A Ru atom (bonded to 1 O at 1.93 Å and 9 Ru at 2.55 to 2.77 Å; bonded to the added O; 4.1 Å into the electrode from the electrode's other outer plane) at interstitial O (3.5 Å into the electrode from the electrode's outer plane) in a stack of amorphous SiO2 layer between (0001)-oriented ruthenium electrodes with an additional 1.1 oxygen atoms per square nanometre was studied in LAK ΔSCF on r²SCAN geometries (remark: atoms' shifts narrowly missed their lab check; one small model of the interface), where its Ru 3d CLS vs. the same atom with the defect absent equals 0.23 eV.